First-principles data

When GdMgAsO (P4/nmm) is calculated with MACE-MPA-0 (machine-learned potential), the bulk modulus B is 72 GPa.
We ran r2SCAN on KAu2P (I-42d) and found that its unit-cell edge length a is 5.795 Å, its cell parameter along the c axis is 14.57 Å, its density ρ is 6.300 g/cc, its ⟨dNN⟩ is 2.645 Å, its minimum first-shell coordination distance d_min of K is 3.579 Å and its distance from K to its farthest first-shell neighbor is 4.097 Å.